We ran HISS on the (100) surface of Fr5AuBr4 in I4/mmm (10.3 Å film) and found that its conduction band minimum below the vacuum level is 1.54 eV.
We ran r²SCAN on the (11-20) face of CoRhF$_{6}$ in R-3, #148 (7.4-Å-thick slab) and found that its conduction band minimum below the vacuum level is 7.56 eV.